Simulation summary

DFT-HSE06 predicts that K$_{4}$TaSe$_{4}$F [P$\bar{4}$3m, no. 215] has a theoretical band-gap energy of 3.4 eV.
r²SCAN+rVV10 predicts that Cs2ScInI6 [P-3m1] has a theoretical band-gap energy of 1.8 eV.
DD-r²SCANH with spin-orbit coupling predicts that lanthanum calcium oxyborate (Ca$_{4}$LaO(BO$_{3}$)$_{3}$) [Cm, no. 8] has a theoretical band-gap energy of 7.8 eV.
DFT-HSE06 predicts that SnBrF$_{3}$ [Cmc2$_{1}$, no. 36] has a theoretical band-gap energy of 2.2 eV.
DFT-r2SCAN predicts that potassium tetrafluoroaluminate (KAlF$_{4}$) [P4/mbm, no. 127] has a theoretical band-gap energy of 8.2 eV.
DD-r²SCANH predicts that beryllium titanate (BeTiO$_{3}$) [Amm2, no. 38] has a theoretical band-gap energy of 5.6 eV.
DFT-r2SCAN predicts that BiAuTe [Pca2$_{1}$, no. 29] has a theoretical band-gap energy of 0.4 eV.
evGW0 gives potassium peroxide (K$_{2}$O$_{2}$) [Immm, no. 71] a theoretical band-gap energy of 5.5 eV.
DD-RSH-CAM with spin-orbit coupling gives SrCd$_{2}$As$_{2}$ [P$\bar{3}$m1, no. 164] a theoretical band-gap energy of 0.9 eV.
DFT-HSE06 gives CsSbO(OH)$_{4}$ [I222, no. 23] a theoretical band-gap energy of 5.0 eV.
r²SCAN+rVV10 gives K$_{3}$Cu$_{4}$Se$_{4}$ [Amm2, no. 38] a theoretical band-gap energy of 0.0 eV.
DFT-HSE06 predicts that Li$_{2}$TeCl$_{6}$ [P$\bar{3}$1m, no. 162] has a theoretical band-gap energy of 3.5 eV.